Calculated properties

According to transition-state theory on ωB97M-V//r2SCAN+rVV10, H2 adsorbed on amorphous Ta2O5 with 4.7 OH per nm², carrying the product of O-H* + Ru(dmbd)(CO)3 → O-Ru(CO)3(dmbd·H)* (1.27 nm² surface unit cell) (remark: not checked against measurements; one patch of a glass that a learned potential made; the precursor's own reaction is doubtful; the slab has a lower form) has an Arrhenius desorption activation energy of the intact molecule at 250 °C of 0.05 eV, a log10 of the molecular desorption rate constant in s⁻¹ at 150 °C of 12.1, a log10 of the molecular desorption rate constant in s⁻¹ at 250 °C of 12.2, a log10 of the molecular desorption rate constant in s⁻¹ at 350 °C of 12.3 and a log10 of the molecular desorption rate constant in s⁻¹ at 450 °C of 12.3.